{"compound": "amorphous InGaZnO4", "system": "O atom (bonded to 2 In and 1 Ga; 2.45 Å from the defect) at interstitial H (charge -1; as a hydroxyl; nearest metals Ga at 2.4 Å, In at 2.5 Å, In at 2.7 Å, In at 2.9 Å and In at 3.1 Å)", "method": "r2SCAN meta-GGA", "remark": "not checked against measurements; a learned potential made the glass; metals trap two of the electrons, and in HSE06 such forms are almost never as stable as charge +1; includes a lasting rearrangement of the glass; without the cell's charged background, about 0.2 eV higher per unit of positive charge; with the core hole its sign may differ", "initial-state O 1s binding-energy shift (relative to its element's mean in the defect-free film) [eV]": 0.23, "initial-state O 1s binding-energy shift (relative to the same atom without the defect) [eV]": 0.61}